Calculated properties

Calculations on BaSrInSbO₆ (F-43m, no. 216) with r2SCAN yield a formation energy per atom of -2.39 eV/atom. Calculations on InGaAl2O6 (C2/c) with r2SCAN yield a formation energy per atom of -2.54 eV/atom. With r2SCAN, we obtain for Li₆Pt₂N₃ (Amm2, no. 38) a formation energy per atom of -0.45 eV/atom. With r2SCAN, we obtain for LaFe9Ga4C (I4/mcm) a formation energy per atom of -0.18 eV/atom. With r2SCAN, we obtain for Sr₄CuGa₃ (Pmm2, no. 25) a formation energy per atom of -0.36 eV/atom. With r2SCAN, we obtain for GdMg₂Rh (Cmcm, no. 63) a formation energy per atom of -0.45 eV/atom. Calculations on Ba₇MnNb₄V₄O₂₄ (C2, no. 5) with HSE06 yield a formation energy per atom of -2.90 eV/atom. With r2SCAN, we obtain for DyCoO3 (Pnma) a formation energy per atom of -2.64 eV/atom. Calculations on Cu2Al2TeSe3 (C2) with r2SCANh yield a formation energy per atom of -0.72 eV/atom. With HSEsol, we obtain for Bi8Al16TeSe31 (P1) a formation energy per atom of -0.83 eV/atom. With r2SCAN, we obtain for Na₂Fe₂Ge₂N (C2/m, no. 12) a formation energy per atom of -0.10 eV/atom. Calculations on Gd2OSeF2 (P63/m) with r2SCAN yield a formation energy per atom of -3.67 eV/atom. With r2SCAN, we obtain for SrAg₃Sb₂ (C2/m, no. 12) (spin-restricted) a formation energy per atom of -0.38 eV/atom. Calculations on Pr₃P₂ (C2/m, no. 12) with r2SCAN+D4 yield a formation energy per atom of -1.38 eV/atom. With r2SCAN+rVV10, we obtain for CuAl3As2Se2 (P-4m2) a formation energy per atom of -0.66 eV/atom. With r2SCAN, we obtain for Li₃Nd₂(BO₃)₃ (P2₁/c, no. 14) a formation energy per atom of -2.94 eV/atom.